Ru substituting for Al at the coincidence interface of NiAl(110) with N-terminated wurtzite AlN(000-1), most stable site, one solute atom per 0.93 nm², matched at 8:11 surface cells, rotated by 12.4°, AlN strained by 3.7% and -2.7% by r2SCAN (remark: an idealized interface, with no sites tried inside the AlN) => distance from the Ru solute to the nearest Al atom 2.47 Å, distance from the Ru solute to the nearest Ni atom 2.48 Å, Ru solute charge from Bader analysis -1.40 e, magnetic moment of the Ru solute (Hirshfeld) 0.00 μ_B, ruthenium solute atomic volume from Voronoi analysis 12.8 Å³